Within r2SCAN with HSE06 band edges, a H interstitial defect in Ca₄GeP₄ in P4₂/nmc, tetragonal is found to have a (0/+) thermodynamic transition level above the valence band edge of 0.78 eV and a (0/+) thermodynamic transition level below the conduction band edge of 0.03 eV.
A (101̄4) slab of MgPdO₃ in R3c, rhombohedral (terminated by O over Mg, from the bulk band edges) was studied in hybrid DFT (HSE06), where its ionization potential equals 6.62 eV.